First-principles data

crystal  space group  system  method  remark  result
hexagonal PdSn  P63/mmc, hexagonal  -  PET-OMat-S (machine-learned potential)  without LO-TO splitting  highest optical phonon frequency at Γ 200 cm-1
tetragonal Ag2CdSnSe4  I-42m, tetragonal  +1.5% equibiaxial strain in (110)  DFT (PBEsol)  -  average volume per atom 27.6 A^3/atom
tetragonal SrRh4P3  P4/mmm, tetragonal  -  r2SCAN meta-GGA  -  ΔE_f -0.99 eV per atom
CsCl-type YAl  -  -  GAM  without LO-TO splitting  highest optical phonon frequency at Γ 291 cm-1
tetragonal CdMg4S4Se  I-4m2, tetragonal  -  SCAN+rVV10  -  average volume per atom 23.5 A^3/atom
ZrPtS3Se  Cm  -  optB88-vdW  doubtful: the gap is so narrow that the bands may be inverted  conduction-band effective mass 0.46 m0
tetragonal Mg6CdZnS8  P4/mmm, tetragonal  -  BLYP  doubtful: it includes the strain energy of another functional's geometry  ΔE_f -1.30 eV per atom
rhombohedral Cd5SSe3Te  R3m, rhombohedral  -  HSE06 hybrid DFT  -  calculated minimum direct band gap 0.804 eV
tetragonal CdMgZn2Te4  I-4, tetragonal  -  evGW0@PBEsol  -  calculated E_g 2.33 eV
PdCuO2  R-3m  -  WC  -  ΔE_f -0.46 eV per atom
tetragonal Pd2InHf  P4/mmm, tetragonal  -  MACE-MPA-0 (machine-learned potential)  without LO-TO splitting  highest optical phonon frequency at Γ 146 cm-1
tetragonal AgCuAl2Se4  I-42m, tetragonal  -  mTASK  -  conduction-band effective mass 0.21 m0
trigonal MgSrAu2Zn2  P-3m1, trigonal  -  r2SCAN meta-GGA  -  ΔE_f -0.57 eV per atom
rhombohedral NaYIn2Cl6  R3, rhombohedral  -  DFT (PBEsol)  -  elastic stiffness c13 12.36 GPa; elastic stiffness c33 16.41 GPa; elastic stiffness c44 7.75 GPa; Poisson's ratio (Voigt–Reuss–Hill average) 0.348; polycrystalline longitudinal sound velocity 2.784 km/s; transverse acoustic velocity v_T in polycrystalline form 1.345 km/s
tetragonal Al4P3As  P-4m2, tetragonal  uniaxial [100] strain of +0.8%  r2SCAN meta-GGA  -  E_strained − E_unstrained 0.549 meV atom⁻¹; uniaxial stress (+ tensile, − compressive) 1.047 GPa
La2Cl3I3  P-6  -  PET-MAD-S 1.6 (machine-learned potential)  -  ΔE_f -2.38 eV per atom
orthorhombic Cu2GeS3 (copper germanium sulfide)  Imm2, orthorhombic  -  HSE06 hybrid DFT  -  softest optical mode frequency at q = 0 (negative if unstable) 68.98 cm-1
orthorhombic MgHg3O4  Cmmm, orthorhombic  -  DFT (PBEsol)  -  ΔE_f -0.81 eV per atom
rhombohedral Na2YAgI6  R3, rhombohedral  -  HSE06 hybrid DFT  -  Voigt–Reuss–Hill shear modulus 4.37 GPa; Young's modulus (Voigt–Reuss–Hill average) 11.51 GPa; elastic stiffness c11 21.35 GPa; elastic stiffness c12 10.11 GPa; elastic stiffness c13 6.36 GPa; elastic stiffness c33 11.68 GPa
tetragonal Ge13C  I-4m2, tetragonal  +2% (001) biaxial strain, out-of-plane dimension fixed  HISS  -  E_strained − E_unstrained 10.34 meV atom⁻¹; mean biaxial stress (tension positive) 3.826 GPa
BaZn2GaSn  Fmm2  -  PET-OMat-S (machine-learned potential)  -  highest zone-center phonon frequency of the computed cell 165.7 cm-1
triclinic Pb3SiGe8  P1, triclinic  -  DFT-LDA  doubtful: it includes the strain energy of another functional's geometry  ΔE_f 0.17 eV per atom
Cd3Cu2ZnO6  C2  -  MACE-MPA-0 (machine-learned potential)  -  bulk modulus 78 GPa
rhombohedral MgCN2 (magnesium cyanamide)  R-3m, rhombohedral  -  PET-OMat-S (machine-learned potential)  -  average lattice thermal conductivity at 300 K 17.02 W m⁻¹ K⁻¹; basal-plane (⊥ c) lattice thermal conductivity at T = 300 K 15.74 W m⁻¹ K⁻¹; c-axis lattice thermal conductivity at 300 K 19.57 W m⁻¹ K⁻¹; directionally averaged lattice thermal conductivity at 300 K without isotope scattering 17.51 W m⁻¹ K⁻¹